DFT results

N at the Σ3 (112)[1-10] symmetric tilt grain boundary in bcc Ta, most stable site, one solute atom per 0.80 nm²
functional: DFT-r2SCAN
solute-to-nearest-Ta distance for the N solute: 2.05 Å
net Bader charge of the N solute: -1.84 e
N solute Voronoi volume: 10.0 Å^3